DFT results

Task: estimate the HSE06 on r²SCAN geometries result for an O atom (bonded to 2 In, 1 Ga and 1 Zn; 3.46 Å from the defect) at an O vacancy (charge 0; the missing O was bonded to 1 Ga and 3 Zn; nearest metals Ga at 1.6 Å, Zn at 1.8 Å, Zn at 1.8 Å, Zn at 3.1 Å and Ga at 3.4 Å) in InGaZnO$_4$ (amorphous, quench rate = 3 K/ps) (remark: such values missed their lab check; a learned potential made the glass).
Answer: ¹⁷O NMR quadrupolar coupling parameter C_Q -2.12 MHz

Q: What does HSE06-D3//r²SCAN+rVV10 give for Mo(NMe2)4 adsorbed on hydroxylated α-Al2O3(0001), with 15.3 bridging OH per nm² (0.73 intact molecules per nm²) (remark: not checked against measurements)?
A: The ΔE$_{ads}$ (negative means binding) is -0.93 eV.

Q: What does HSE06 on r²SCAN+rVV10 geometries give for layered hexagonal (held flat) AlN with In on 33.3% of the cation sites (clamped to the wurtzite phase's (0001) plane at -3% biaxial strain, one quasi-random Al32In16N48 cell) (remark: not checked against measurements)?
A: The total energy relative to the wurtzite-structure film is 672.6 meV per formula unit.

Task: estimate the r²SCAN-D4//PBE0-D3(BJ) result for the gas-phase reaction GeMe3(dmae) → GeMe3 + dmae (dmae: 2-dimethylaminoethoxo) (remark: not checked against measurements).
Answer: bond dissociation enthalpy at 298 K 341.9 kJ/mol